calcite-type MnCO3 was studied in r2SCAN, where its largest local spin magnetic moment μ_spin equals 4.563 Bohr magnetons. Experiment gives MnCO3 (R-3c) an ordered moment of 5 μB (calcite, for Mn). NaAuRe2O8 in I-4, tetragonal was studied in PBE, where its hole effective mass (harmonic mean over directions) equals 4.236 mₑ. Within r2SCAN, Hg5S3SeTe in Imm2, orthorhombic is found to have a mass density of 7.579 g/cc, a mean nearest-neighbour (NN) spacing of 2.629 Å, an a of 4.350 Å, a length of lattice vector b of 4.351 Å, a length of lattice vector c of 30.23 Å and an average distance from the Hg site to its 4 nearest neighbors of 2.651 Å. Within PBEsol, TaNbCo3Cu3 in P-6m2 (-1.2% biaxial strain in the (11-20) plane) is found to have a density of states within about 0.2 eV of the Fermi energy of 0.835 states/eV per atom, an energy relative to the unstrained structure of 4.000 meV/atom and a direction-averaged in-plane stress σ_ip (positive for tension) of -4.211 GPa. Within PET-OMat-S (machine-learned potential), 1T-WS2 (at 0.5 GPa) (remark: doubtful: it includes the strain energy of another functional's geometry) is found to have a relative enthalpy ΔH vs. the R3m polymorph of 278.7 meV/atom. Within PET-MAD-S 1.6 (machine-learned potential), Sc3YGaN5 in R3m, rhombohedral is found to have a min. optical phonon freq. at Γ (imag. as negative) of 84.69 cm-1. hexagonal Na3Sb in P63/mmc (+1.5% biaxial strain in the (0001) plane, other dimensions held) was studied in PET-OMAD-S (machine-learned potential) (remark: without LO-TO splitting), where its maximum zone-center phonon frequency (no LO-TO splitting) equals 194 cm-1. Within PBEsol, pyrite-type ZnSe2 (-3% strain along the [110] axis, no transverse cell relaxation) is found to have an effective mass of electrons of 0.48 mₑ. Within PBE, AuCuMn2Sb2 in Cm is found to have a calculated E_g of 0.0 eV. GaAl2N3 in C222, orthorhombic (at 7.5 GPa) was studied in r2SCAN, where its effective mass of electrons equals 0.38 mₑ. Within HSE06@PBE, InGaAlN3 in Cmc21, orthorhombic (+1% biaxial strain parallel to (010)) is found to have a calculated lowest direct bandgap of 2.531 eV. Nb2Si3C3Sn2 in P3m1, trigonal was studied in rVV10, where its mean atomic volume equals 16 A^3/atom. Mn2Ni5P7 in Cmc21, orthorhombic was studied in PBE, where its total magnetic moment per atom equals 0.0 μB/atom. Within GW (G0W0@PBE), Sn3PtS6Se2 in Cm, monoclinic is found to have a calculated E_g of 1.3 eV. Within AM05, SrFe2PbO6 in P4/mmm, tetragonal is found to have a density of states within about 0.2 eV of the Fermi energy of 0.220 states/eV per atom, a DOS spin polarization near E_F of -18.18 % and a largest local spin magnetic moment μ_spin of 2.948 Bohr magnetons. GaAlSb2 in Cm, monoclinic (+3.6% strain along the [100] axis, no transverse cell relaxation) was studied in PET-OMAD-S (machine-learned potential), where its energy relative to the unstrained structure equals 10.53 meV/atom and its σ (uniaxial, tension positive) equals 3.188 GPa. BiGaSe2Te in R3m, rhombohedral was studied in PBE+D3(BJ), where its ΔH_f equals -0.3 eV per atom. MgNiFe4O8 in R3m, rhombohedral (at 3 GPa) was studied in rigid-ion Morse (force field), where its mean atomic volume equals 10 A^3/atom. Within GFN1-xTB (tight binding), Ti3SiO8 in C2/m, monoclinic (-1% biaxial strain parallel to (001)) is found to have a mean atomic volume of 9 A^3/atom. Ba2SrTi3O9 in Cmm2, orthorhombic was studied in PBEsol, where its mean atomic volume equals 12 A^3/atom. Within PBE, Cu2InScO4 in P-31m, trigonal (+3% [0001] uniaxial strain) is found to have an a of 5.666 Å, a length of lattice vector c of 11.93 Å, a mass density of 5.269 g/cc, a mean nearest-neighbour (NN) spacing of 1.957 Å, a shortest O nearest-neighbour distance of 1.879 Å and a longest O–X distance (X = first-shell neighbor) of 1.885 Å. ScCu2PS2 in I4/mmm, tetragonal (-1% [100] uniaxial strain) was studied in PBEsol (remark: doubtful), where its average Poisson strain equals 0.297 %. Within vdW-DF-C09, a 2D slab of In2SbBr (using the In2SbCl cell parameters) is found to have a calculated lowest direct bandgap of 1.345 eV. Within HSE06, a sheet of AlB3N2P2 is found to have an electron affinity (EA) of 3.3 eV.